* surface-bound SiH2I2 on silicon-terminated tetragonal MoSi2(112): rev-vdW-DF2 (remark: this method missed its lab check) surface binding energy of the adsorbate, Eb (negative if bound) -0.64 eV, formation energy w.r.t. HI(g) + SiH4(g) + H2(g) -1.97 eV
* BPSG dielectric containing three boron and two phosphorus atoms per 14 silicon atoms (represented by Si28B6P4O75), reaction Si-O + HF → Si-F + H-O of one molecule with one Si-O bond, at one 1.6 Å bond picked for a low transition state, with the attacked Si bonded to 4 O, and the leaving O to 2 Si at an angle of 138° to the bond, at the transition state: r2SCAN+rVV10 (remark: the glass is a bond-switching model; the highest of 2 saddles) Bader atomic charge Q of the attacked silicon centre 3.28 e, Bader charge on the leaving O atom -1.58 e, partial charge (Bader) on the molecule's F -0.80 e, QTAIM charge of the transferred H atom 0.70 e